- hexagonal La2O3 (space group P-3m1), N on O's site, net spin 0 μB at charge +7 and 1 μB at charge +6, in a metastable form at charge +7: HSE (remark: it has rearranged away from the named sites; a lower electronic state was found; one charge is never the lowest (negative U); an unsure charge correction; one charge would lose its carrier to a band; the host also self-traps holes; such energies were too low in their lab check) vertical hole photoionization energy of the defect in charge state +7 1.58 eV
- bixbyite In2O3, complex formed by zinc replacing indium and an indium vacancy defect, first In site 6-coordinate by O, mean 2.18 Å, second In site 6-coordinate by O, mean 2.19 Å, spin-only moments 2 μB (charge 0) and 1 μB (charge -1): HISS (remark: a lower electronic state was found; such values missed their lab check) vertical absorption energy for exciting an electron from the defect at charge -1 to the conduction band 3.20 eV
- monoclinic ZrO2 (space group P21/c), Tc on Zr's site, net spin 1 μB at charge -2 and 2 μB at charge -3: r²SCAN (remark: the spin is unsure; a lower electronic state was found; one charge is never the lowest (negative U); one charge would lose its carrier to a band; such energies were too low in their lab check) vertical absorption energy for exciting an electron from the defect at charge -3 to the conduction band 1.56 eV